Simulation summary

| crystal | method | remark | result |
|---|---|---|---|
| amorphous Si74H26 at 1.986 g/cm³ | r2SCAN+rVV10 | a learned potential made the glass | harmonic heat capacity at 100 K 0.318 J/(g K); harmonic heat capacity at 150 K 0.495 J/(g K); harmonic heat capacity at 200 K 0.638 J/(g K); harmonic heat capacity at 250 K 0.744 J/(g K); harmonic heat capacity at 300 K 0.820 J/(g K); harmonic heat capacity at 400 K 0.918 J/(g K) |
| amorphous Al–Zr–O (27.3 at.% Al, 10.6 at.% Zr and 62.1 at.% O) | r2SCAN+rVV10 | a learned potential made the glass | harmonic heat capacity at 500 K 0.787 J/(g K); harmonic heat capacity at 600 K 0.824 J/(g K) |
| amorphous SiSbSe (atomic ratio Si:Sb:Se = 16:20:64) | r2SCAN+rVV10 | a learned potential made the glass | harmonic heat capacity at 500 K 0.305 J/(g K); harmonic heat capacity at 600 K 0.308 J/(g K) |
| amorphous WN (atomic ratio W:N = 64:36) | r2SCAN | a learned potential made the glass | harmonic heat capacity at 500 K 0.188 J/(g K); harmonic heat capacity at 600 K 0.192 J/(g K) |
| amorphous Sn–In–Si–Hf–O (13 at.% Sn, 10.9 at.% In, 8.1 at.% Si, 3.2 at.% Hf and 64.9 at.% O) | r2SCAN+rVV10 | a learned potential made the glass | harmonic heat capacity at 500 K 0.469 J/(g K); harmonic heat capacity at 600 K 0.487 J/(g K) |
| amorphous Si48C24B17N11 at 2.307 g/cm³ | r2SCAN+rVV10 | a learned potential made the glass | harmonic heat capacity at 100 K 0.227 J/(g K); harmonic heat capacity at 150 K 0.405 J/(g K); harmonic heat capacity at 200 K 0.559 J/(g K); harmonic heat capacity at 250 K 0.686 J/(g K); harmonic heat capacity at 300 K 0.788 J/(g K); harmonic heat capacity at 400 K 0.933 J/(g K) |
| amorphous BN:H (37 at.% B, 32 at.% N and 31 at.% H, 2.405 g/cm3) | r2SCAN+rVV10 | a learned potential made the glass; the glass is under strong stress | harmonic heat capacity at 500 K 1.60 J/(g K); harmonic heat capacity at 600 K 1.82 J/(g K) |
| amorphous Sb46Ge13Se41 | r2SCAN+rVV10 | a learned potential made the glass | harmonic heat capacity at 500 K 0.251 J/(g K); harmonic heat capacity at 600 K 0.252 J/(g K) |
| amorphous Hf70Cu30 | r2SCAN | a learned potential made the glass | harmonic heat capacity at 500 K 0.171 J/(g K); harmonic heat capacity at 600 K 0.172 J/(g K) |
| amorphous FeCoTaZr (atomic ratio Fe:Co:Ta:Zr = 69:15:10:6) | r2SCAN | a learned potential made the glass | harmonic heat capacity at 100 K 0.201 J/(g K); harmonic heat capacity at 150 K 0.265 J/(g K); harmonic heat capacity at 200 K 0.297 J/(g K); harmonic heat capacity at 250 K 0.314 J/(g K); harmonic heat capacity at 300 K 0.324 J/(g K); harmonic heat capacity at 400 K 0.335 J/(g K) |
| amorphous SiC10.375N1.125 (2.609 g/cm3) | r2SCAN+rVV10 | a learned potential made the glass | harmonic heat capacity at 500 K 1.18 J/(g K); harmonic heat capacity at 600 K 1.32 J/(g K) |
| amorphous Sn–Ga–W–O (20.7 at.% Sn, 8.7 at.% Ga, 4 at.% W and 66.6 at.% O) | r2SCAN+rVV10 | a learned potential made the glass | harmonic heat capacity at 500 K 0.452 J/(g K); harmonic heat capacity at 600 K 0.469 J/(g K) |